DFT results

InK<sub>2</sub>F<sub>5</sub> (P4/mmm) by r²SCAN -> density ρ 3.080 g/cm3, average nearest-neighbour interatomic distance 2.287 Å, a 6.122 Å, c 4.143 Å, ⟨d<sub>NN</sub>⟩ (In site, 6-fold coordination) 2.054 Å
GaAsO4 (I-4) by HSE -> density ρ 3.420 g/cm3, average nearest-neighbour interatomic distance 1.708 Å, a 5.156 Å, c 7.620 Å, ⟨d<sub>NN</sub>⟩ (Ga site, 4-fold coordination) 1.829 Å; vs measured: GaAsO4 (hexagonal, P3121): density 4.2 g/cm³ (calculated from X-ray cell)
Ni<sub>3</sub>RuLu<sub>2</sub> (R-3m) by r²SCAN -> density ρ 11.57 g/cm3, average nearest-neighbour interatomic distance 2.636 Å, a 4.958 Å, c 12.68 Å, ⟨d<sub>NN</sub>⟩ (Ru site, 6-fold coordination) 2.552 Å
PtIrSi<sub>2</sub> (Pmc2<sub>1</sub>) by r²SCAN -> density ρ 12.58 g/cm3, average nearest-neighbour interatomic distance 2.402 Å, a 3.545 Å, lattice constant b 6.047 Å, c 5.460 Å, ⟨d<sub>NN</sub>⟩ (Ir site, 10-fold coordination) 2.636 Å
HfSnSiGeO<sub>7</sub> (P1) by r²SCAN -> density ρ 5.874 g/cm3, average nearest-neighbour interatomic distance 1.765 Å, a 4.751 Å, lattice constant b 5.593 Å, c 5.629 Å, average bond length from Ge to its 4 closest atoms 1.752 Å
Al<sub>3</sub>Ba<sub>2</sub>Ge (P-6m2) by r²SCAN -> density ρ 3.936 g/cm3, average nearest-neighbour interatomic distance 2.940 Å, a 4.471 Å, c 10.44 Å, ⟨d<sub>NN</sub>⟩ (Ba site, 12-fold coordination) 3.670 Å
HgMg<sub>2</sub>O<sub>3</sub> (P-6m2) by r²SCAN -> density ρ 6.071 g/cm3, average nearest-neighbour interatomic distance 2.081 Å, a 3.683 Å, c 13.84 Å, ⟨d<sub>NN</sub>⟩ (Hg site, 5-fold coordination) 2.258 Å
Ni2SeO (Fmmm) by r²SCAN -> density ρ 6.399 g/cm3, average nearest-neighbour interatomic distance 2.054 Å, a 6.193 Å, lattice constant b 6.294 Å, c 11.31 Å, average bond length from O to its 4 closest atoms 2.023 Å